single Re adatom on α-cristobalite SiO2(101) with 2.4 OSiMe3 and 2.4 OH per nm², unreacted with the surface | r2SCAN+rVV10 (remark: this method missed its lab check; an atom lies within the surface; rests on an intact structure that is metastable against reacting with the surface) | atomic binding energy to the surface, referenced to the atom in vacuum (positive if bound) 0.44 eV
corundum (Al2O3), N_O–Zn_Al complex, charge -1, spin 1/2, about C1 symmetry, nucleus: Al with 1 N at 1.86 Å and 5 O at 1.86 to 2.01 Å, 1.86 Å from the atom with the most spin | HSE06 (remark: the isotropic part lacks core polarization) | smallest-magnitude principal value of the ²⁷Al hyperfine tensor -30.8 MHz | intermediate-magnitude principal component of A(²⁷Al) -33.0 MHz | ²⁷Al principal hyperfine constant Aii (largest in magnitude) -33.5 MHz
Al-on-In substitutional defect near the amorphous Al2O3/amorphous In3GaZn2O8 heterointerface, 0.1 Å into the amorphous Al2O3 from interface 1, at a site bonded to 5 O | HSE06 (remark: one site in one model; a metastable level; the glass itself may hold the carrier; involves a charge at which the stack's own anions bond to each other; this method missed its lab check; includes rebonding) | mass-weighted atomic displacement on charge capture or emission, ΔQ (+2/+1) 8.8 amu^½ Å
Al_2 cluster on a 1T-SnS2 monolayer, lowest form found, unreacted with the surface | PBEsol (remark: the same calculation in r2SCAN+rVV10 missed its lab check; the intact adatom is only metastable; rests on an intact structure that is metastable against reacting with the surface) | energy gain per atom on clustering of isolated adatoms (positive if clustering is favourable) -0.02 eV | E_detach (one atom to an isolated adatom) -0.05 eV
bare Ge(100) slab with p(2×2) dimer buckling, C atom (in C2H6N; bonded to 3 H and N; one of 2 alike) of the adsorbed product of the step Sn(NMe2)4 → Sn(NMe2)3* + NMe2*, coverage 0.78 per nm² | PBEsol ΔSCF on r2SCAN+rVV10 geometries (remark: not checked against measurements; the product may have lower forms) | C 1s XPS peak shift in binding energy, referenced to the C site bonded to 3 H and N in the gas-phase TDMASn precursor -0.94 eV
gaseous Te(SiH3)Cl, name: chloro(silyl)tellurium | binary-encounter-Bethe (BEB) theory on G0W0 levels//ωB97X-D3(BJ) (remark: not checked against measurements) | Maxwellian electron-impact ionization rate coefficient at Te = 2 eV 6.9e-16 m³/s | Maxwellian electron-impact ionization rate coefficient at Te = 3 eV 4.7e-15 m³/s | Maxwellian electron-impact ionization rate coefficient at Te = 5 eV 2.6e-14 m³/s | Maxwellian electron-impact ionization rate coefficient at Te = 10 eV 1.2e-13 m³/s
amorphous HfO2 with a surface fluorine density of 6.7 nm⁻², surface Hf atom (bonded to 3 O and 3 F, and to O of the adsorbate; 2.7 Å below the adsorbate-free surface's top heavy atom) beside intact adsorbed MeOH, coverage 0.84 per nm² | HSE06 ΔSCF on r2SCAN+rVV10 geometries (remark: its lab check passed, but had no case like this; one small patch, and a learned potential made the glass; the surface is metastable, as it has a lower form; its calibration, in a metal, may not carry over; a bond of the surface opens; less sure for a transition metal in a compound) | EB(Hf 4f7/2) (adsorbate-free surface E_vac = 0, calibrated to one experimental line) 22.60 eV
B-Nb2O5 (C2/c, monoclinic), point defect Ni_Nb, in the growth that favours it most, with chemical potentials relative to the elements of -1.73 eV for Ni and -7.36 eV for Nb | r2SCAN with HSE06 band edges (remark: not checked against measurements) | formation energy (charge +3, Fermi level at VBM) 0.60 eV | formation energy (charge +2, Fermi level at VBM) 1.41 eV | formation energy (charge +1, Fermi level at VBM) 2.69 eV | formation energy (charge 0, Fermi level at VBM) 4.09 eV | formation energy (charge -1, Fermi level at VBM) 5.49 eV | formation energy (charge -2, Fermi level at VBM) 7.28 eV
Ta2N (P-3m1), free-standing 0.7 nm thick (01-11) film, 9 atomic layers, both faces Ta-terminated and cut 0.18 Å above the next N layer, 300 K, current along [11-2-3] | PBEsol on rescaled r2SCAN geometries (remark: not checked against measurements) | width-normalized ballistic conductance at ΔEF = -0.2 eV 4.90 G₀/nm | width-normalized ballistic conductance at ΔEF = -0.1 eV 4.33 G₀/nm | width-normalized ballistic conductance at ΔEF = +0.1 eV 4.41 G₀/nm | width-normalized ballistic conductance at ΔEF = +0.2 eV 4.86 G₀/nm
monoclinic HfO2(001)/amorphous SiO2 stack, O vacancy (charge 0; 6.2 Å into the amorphous SiO2 from the interface; nearest its centre are Si at 1.3 Å, Si at 1.4 Å and O at 2.2 Å) in a stack | PBEsol on HSE06 geometries (remark: atoms' shifts narrowly missed their lab check; one small model of the interface) | initial-state O 1s binding energy shift due to the defect, for a single atom 3.7 Å from the defect centre -0.01 eV | initial-state Si 2p binding energy shift due to the defect, for a single atom 3.8 Å from the defect centre 0.08 eV | initial-state Si 2p binding energy shift due to the defect, for a single atom 3.9 Å from the defect centre 0.00 eV | initial-state O 1s binding energy shift due to the defect, for a single atom 4.0 Å from the defect centre -0.04 eV | initial-state O 1s binding energy shift due to the defect, for a single atom 4.1 Å from the defect centre 0.05 eV
non-crystalline In–Ga–Zn oxide with [In]:[Ga]:[Zn] = 1:4:1, O atom (of a hydroxyl; neighbours Ga at 1.89 Å (which has 4 O), In at 2.35 Å (6 O), Zn at 2.38 Å (5 O); H at 0.970 Å; 0.97 Å from the defect) at interstitial H (charge +1; as a hydroxyl; nearest metals Ga at 2.4 Å, In at 2.7 Å, Ga at 3.0 Å, Zn at 3.1 Å and Ga at 3.4 Å) | LAK with a full core hole on r2SCAN geometries (remark: such values missed their lab check; a learned potential made the glass) | shift in the O K-edge absorption threshold with respect to the same atom without the defect 2.17 eV | defect-induced shift of the same atom's O K-edge absorption centroid 0.87 eV
cubic In2O3, point defect Br_O, net spin 0 μB at charge +3 and 1 μB at charge +2 | HSE06 (remark: such values missed their lab check) | ħΩ (charge +3, +3/+2 configuration coordinate) 32 meV | ħΩ (charge +2, +3/+2 configuration coordinate) 20 meV